DFT results

Q: What does PET-OMat-S (machine-learned potential) give for Mo$_4$Rh$_3$Pt (Cmm2)?
A: The bulk modulus K is 259 GPa.

Task: estimate the OFR2 result for NbMoN$_2$ (Pnnm).
Answer: DOS within ~0.2 eV of E$_F$ 0.449 states/eV per atom